Compound  Functional  Remark  Result
tetragonal ScPO4(100)/cubic InP(110) stack  r²SCAN+rVV10  -  work of separation 0.832 J/m²; shortest distance across 2.30 Å; interface dipole 0.140 eV
rhombohedral RbNdS2(0001)/monoclinic In2Ge2O7(010) stack  r²SCAN+rVV10  -  work of separation 0.719 J/m²; shortest distance across 2.54 Å; interface dipole -3.12 eV
hexagonal GdInO3(10-10)/cubic TbNiSb(100) stack  r²SCAN+rVV10  -  work of separation 2.07 J/m²; shortest distance across 1.92 Å; interface dipole -0.631 eV
orthorhombic LaYO3(100)/tetragonal Cu2CdGeSe4(001) stack  r²SCAN+rVV10  -  work of separation 0.762 J/m²; shortest distance across 1.94 Å; interface dipole -1.08 eV
F-43m GaAs(100) on I41/a SrMoO4(001)  r²SCAN+rVV10  -  work of separation 0.809 J/m²; shortest distance across 2.05 Å; interface dipole 0.760 eV
orthorhombic TlAgTe(100)/monoclinic As2Te3(100) stack  r²SCAN+rVV10  -  work of separation 0.404 J/m²; shortest distance across 2.98 Å; interface dipole -0.462 eV
I4/mmm Pt2Si(101) on Fd-3m YIr2(111)  r²SCAN+rVV10  -  work of separation 3.16 J/m²; shortest distance across 2.42 Å; contact potential 1.44 eV
hexagonal Co(0001)/hexagonal Sr(0001) stack  r²SCAN+rVV10  -  work of separation 2.30 J/m²; shortest distance across 2.98 Å; contact potential 2.28 eV
B1 LiF(100)/zinc-blende BN(110) stack  r²SCAN+rVV10  -  work of separation 0.432 J/m²; shortest distance across 1.50 Å; interface dipole -1.40 eV
R-3m SnSb2Te4(0001) on P6322 BaAl2O4(0001)  r²SCAN+rVV10  -  work of separation 0.396 J/m²; shortest distance across 2.94 Å; interface dipole -0.588 eV
Cmc21 Cs2Se3(110) on R-3m RbTmS2(0001)  r²SCAN+rVV10  -  work of separation 0.391 J/m²; shortest distance across 3.27 Å; interface dipole 1.97 eV
matlockite-type CaHBr(001)/tetragonal CuGaSe2(110) stack  r²SCAN+rVV10  -  work of separation 0.215 J/m²; shortest distance across 3.55 Å; interface dipole -0.0371 eV
face-centered cubic Pt(111)/face-centered cubic Pb(100) stack, fit 2  r²SCAN+rVV10  -  work of separation 2.88 J/m²; shortest distance across 2.71 Å; contact potential 1.96 eV
hexagonal Ta2GaC(0001)/NiAs-type RhTe(10-10) stack  r²SCAN+rVV10  -  work of separation 3.65 J/m²; shortest distance across 2.57 Å; contact potential 0.217 eV
rhombohedral Bi(01-12)/cubic ScSb(100) stack  r²SCAN+rVV10  -  work of separation 0.627 J/m²; shortest distance across 3.25 Å; contact potential -0.191 eV
β-Ta2N(0001)/orthorhombic RuAs2(010) stack  r²SCAN+rVV10  this method failed a lab check: work of separation  work of separation 4.18 J/m²
R-3m CaCN2(11-20) on I-42d ZnGeP2(101), fit 3  r²SCAN+rVV10  -  work of separation 0.920 J/m²; shortest distance across 2.00 Å; interface dipole -1.35 eV
tetragonal AlInAs2(001) [zincblende (100)]/cubic GeTe(100) stack  r²SCAN+rVV10  -  work of separation 0.778 J/m²; shortest distance across 2.77 Å; interface dipole -0.330 eV
orthorhombic PdSi(011)/fcc Cu(100) stack, fit 3  r²SCAN+rVV10  -  work of separation 2.85 J/m²; shortest distance across 2.17 Å; contact potential 0.266 eV
orthorhombic ScGe(010)/tetragonal PdSe(001) stack  r²SCAN+rVV10  this method failed a lab check: work of separation  work of separation 2.20 J/m²
P63/mmc PtSb(10-11) on F-43m ScPdSb(100)  r²SCAN+rVV10  this method failed a lab check: work of separation  work of separation 2.27 J/m²
cubic HfN(100)/tetragonal Ti4O5(100) stack, fit 3  r²SCAN+rVV10  -  work of separation 1.85 J/m²; shortest distance across 2.06 Å; contact potential -0.604 eV
Pm-3n Mo3Ge(100) on Fm-3m Cu(110), fit 4  r²SCAN+rVV10  -  work of separation 3.78 J/m²; shortest distance across 2.38 Å; contact potential -0.467 eV
tetragonal TaO2(110)/tetragonal YSi2(001) stack  r²SCAN+rVV10  -  work of separation 1.25 J/m²; shortest distance across 1.70 Å; contact potential -0.593 eV
tetragonal SnO(001)/sodalite-type Ca4Al6O13(100) stack  r²SCAN+rVV10  -  work of separation 0.392 J/m²; shortest distance across 2.17 Å; interface dipole 0.934 eV
Fm-3m Li3Sb(110) on Fd-3m Ge(110)  r²SCAN+rVV10  -  work of separation 1.36 J/m²; shortest distance across 2.53 Å; interface dipole -0.994 eV
cubic SiC2N4(110)/cubic CdTe(110) stack  r²SCAN+rVV10  -  work of separation 0.0961 J/m²; shortest distance across 2.25 Å; interface dipole 0.0229 eV
cubic AlAs(100)/cubic BaO(100) stack, fit 2  r²SCAN+rVV10  -  work of separation 1.58 J/m²; shortest distance across 1.78 Å; interface dipole 3.63 eV
Pm-3m PbTiO3(100) on P4/nmm LaCuOSe(102)  r²SCAN+rVV10  -  work of separation 1.44 J/m²; shortest distance across 1.95 Å; interface dipole 0.192 eV
tetragonal SnO(001)/tetragonal CuAlSe2(110) stack  r²SCAN+rVV10  -  work of separation 0.429 J/m²; shortest distance across 2.57 Å; interface dipole -1.00 eV
R3m GeTe(11-20) on C2/c Li3TaO4(001)  r²SCAN+rVV10  -  work of separation 0.508 J/m²; shortest distance across 1.90 Å; interface dipole 1.09 eV
tetragonal TeO2(110)/cubic SnTe(111) stack  r²SCAN+rVV10  -  work of separation 0.752 J/m²; shortest distance across 2.05 Å; interface dipole -0.767 eV